GGA-PBEsol run on rock salt stannous telluride in Fm-3m finished: theoretical gap between the highest occupied and lowest unoccupied levels = 0.015 eV
GGA-PBEsol run on K2AuAgO4 (010) in Amm2, 10.7 Å thin film finished: CBM depth below vacuum = 3.83 eV
GGA-PBEsol run on Ti2Rh2ZnCu in C2/m finished: ΔHf = -0.50 eV/atom
GGA-PBEsol run on Rb2TiBrCl5 in I4mm finished: Voigt–Reuss–Hill shear modulus = 7.30 GPa, aggregate Young's modulus Y (VRH) = 18.67 GPa, maximum phonon frequency at Γ (simulation cell) = 333.3 cm⁻¹, enthalpy of mixing ΔH_mix from the Fm-3m end members Rb2TiBr6 and Rb2TiCl6 = 1.991 meV per atom, Poisson's ratio (Voigt–Reuss–Hill average) = 0.279, vL (polycrystal) = 2.734 km/s
r2SCAN0+SOC run on LuIn8As9 in R3m, pair in the far arrangement (remark: doubtful: it includes the strain energy of another functional's geometry) finished: defect pairing energy (negative when pairing is favourable) = -0.035 eV
r²SCAN run on ordered Hg0.5Zn0.5S0.5Se0.5 in P2221, Al incorporated on the Hg sublattice (Al(Hg)), 1/8 substitution finished: a-axis length = 5.750 Å, unit-cell parameter b = 5.830 Å, c-axis lattice parameter = 5.753 Å, avg. dopant–NN distance (4 neighbors) = 2.363 Å, change in average atomic volume = -0.402 %
GW (G0W0@r2SCAN) run on Mg3Al2GeO8 in Cm, neutral O monovacancy (V(O)) (site 6 of 8), 28-atom host supercell finished: theoretical gap between the highest occupied and lowest unoccupied levels = 2.660 eV
r²SCAN run on Ba6Sr2Pd in Fm-3m finished: ΔHf = -0.16 eV/atom
GGA-PBEsol run on AgGa7 in Fm-3m, neutral H interstitial (H(i)), 32-atom host supercell finished: maximum host-atom displacement = 0.174 Å
HSE run on RbIn4I5, (100)-oriented film, thickness ≈ 11 Å, indexed as {310} in the underlying cubic cell, Au substituted for the outermost In finished: theoretical energy gap = 2.19 eV
HLE17 run on RbNaCdO2, (001)-oriented film, film thickness ~7 Å, plane indexed on the ordered lattice finished: ionization potential = 4.57 eV
GGA-PBEsol run on ordered Zr0.5Ti0.5Au3 in C2/m finished: density of states N(E) averaged over approximately EF ± 0.4 eV = 0.611 states/eV per atom
PET-MAD-S 1.6 (machine-learned potential) run on LaAlSi2 in P-3m1 finished: ΔHf = -0.56 eV/atom
HISS run on SnZnO2 (001) in P-1, 13.3 Å thin film finished: theoretical lowest direct band-gap energy E_dir = 2.803 eV
r2SCAN-L run on ZrTiPd14 in P4/mmm, neutral Pd vacancy (site 2 of 5), 32-atom cell, from the pure elements (remark: doubtful: it includes the strain energy of another functional's geometry) finished: energy of formation = 0.97 eV
SevenNet-l3i5 (machine-learned potential) run on Ba3FeTaNbO9 in P3m1 finished: Voigt–Reuss–Hill shear modulus = 38.50 GPa, aggregate Young's modulus Y (VRH) = 104.9 GPa, maximum phonon frequency at Γ (simulation cell) = 755.0 cm⁻¹, enthalpy of mixing ΔH_mix from the P-3m1 end members Ba3FeTa2O9 and Ba3FeNb2O9 = -0.812 meV per atom, Poisson's ratio (Voigt–Reuss–Hill average) = 0.363, vL (polycrystal) = 5.119 km/s
HSE run on Y3Te2S2 (001) in C2/m, 21.5 Å thin film finished: theoretical energy gap = 0.00 eV
HSE run on RhAl8 (001) in I4/mmm, 7.9 Å thin film (remark: doubtful) finished: density of states N(E) averaged over approximately EF ± 0.2 eV = 0.290 states/eV per atom
DFT-LDA run on ScRu4Sn6 (001) in I-42m, 14.6 Å thin film finished: electron work function = 4.66 eV
r²SCAN run on CaPb2SnTe2S2 in P2/m finished: Voigt–Reuss–Hill shear modulus = 28.48 GPa, aggregate Young's modulus Y (VRH) = 71.45 GPa, Poisson's ratio (Voigt–Reuss–Hill average) = 0.255, vL (polycrystal) = 3.738 km/s, polycrystalline transverse sound velocity = 2.145 km/s, ΘD (elastic) = 228.5 K
GGA-PBEsol run on Ti4Ru2Fe4Ir2Zn3Ga in Fmm2 finished: D_calc = 10.12 g/cm^3, average nearest-neighbor distance ⟨dNN⟩ = 2.553 Å, a-axis length = 8.380 Å, unit-cell parameter b = 8.384 Å, c-axis lattice parameter = 11.85 Å, average distance from Ga to its 8 nearest neighbors = 2.559 Å
r²SCAN run on MoCoNi2Si5 in Imm2, (100) surface, 3.8 Å film finished: electron work function = 4.76 eV
rev-vdW-DF2 run on W3ReSe8 in Pmm2, Mo incorporated on the W sublattice (Mo(W)) (site 3 of 3), 1/6 substitution (remark: doubtful: the average over energy may be far from the value at the Fermi level itself, and can even change the other way) finished: density of states N(E) averaged over approximately EF ± 0.4 eV = 0.218 states/eV per atom
PBEsol+D3(BJ) run on SrLaAuSTe2 (010) in Cmcm, 21.6 Å thin film finished: theoretical energy gap = 0.78 eV